Simulation summary

Formula	Symmetry	Case	Theory	Result
ZrNbSe2Te2	P2/m	neutral vacant tellurium site, 24 atoms per supercell	rVV10	density of states N(E) averaged over approximately E_F ± 0.4 eV 0.576 states/eV per atom
Al5NAs4	Cm	-	PBEsol	computed direct gap E_g,dir 0.552 eV
BaAu3Si	C2/m	neutral vacant gold site (8-fold site), 30 atoms per supercell	HSE06	density of states N(E) averaged over approximately E_F ± 0.4 eV 0.324 states/eV per atom
UPt2Sn	P63/mmc	-	PBEsol	net magnetization 0.34 μ_B/atom
TiFeCuAl	F-43m	-	TM	density of states N(E) averaged over approximately E_F ± 0.2 eV 0.777 states/eV per atom; mean Fermi velocity ⟨v_F⟩ 3.249 10⁵ m/s
Sr2PtNSb	P4/mmm	Ca substituting for Sr, 1 in 12	HSE06	density of states N(E) averaged over approximately E_F ± 0.4 eV 0.160 states/eV per atom
CdZn3Se2Te2 (010) surface	Cm	6.3-Å-thick slab	HSE06	computed VBM–CBM gap 2.79 eV
Li4Sr3Ge2N6	C2/m	neutral N vacancy (4-fold site), 45-atom cell	r2SCAN	computed widest gap in the density of states around E_F 1.792 eV; computed HOMO-LUMO energy gap ΔE_HL 0.545 eV